{"formula": "monoclinic Ge4SSe3", "sg": "P21", "xc": "GLLB-SC", "hole mass (harmonic mean over directions) [m_e]": 0.485}
{"formula": "tetragonal O2PbZn", "sg": "P4/nmm", "case": "under biaxial strain of +1% in the (001) plane", "xc": "PBEsol", "remark": "without LO-TO splitting", "top optical phonon [cm⁻¹]": 522}